First-principles data

With transition-state theory on rev-vdW-DF2//r2SCAN+rVV10 (no better than guessing on published processes), we obtain for the initial uptake of bis(ethylbenzene)molybdenum after the inhibitor bis(dimethylamino)dimethylsilane (100 Pa; a layer with a one-molecule gap in each cell wherever it stays) on bare W(110) surface versus an amorphous Si3N4 surface with 4.3 NH2 per nm² and 4.3 NH per nm² (precursor at 10 Pa) (remark: this method missed its lab check on sticking probabilities; first steps on ideal surfaces, not a film's selectivity; one patch of a glass that a learned potential made; the slab has a lower form; this approach missed its lab check on selectivity; uptake on Si3N4 is rough; uptake on W(110) may be too high) a base-10 logarithm of the uptake rate on W(110) relative to Si3N4 at 150 °C of 19.3, a base-10 logarithm of the uptake rate on W(110) relative to Si3N4 at 250 °C of 16.9 and a base-10 logarithm of the uptake rate on W(110) relative to Si3N4 at 350 °C of 15.3.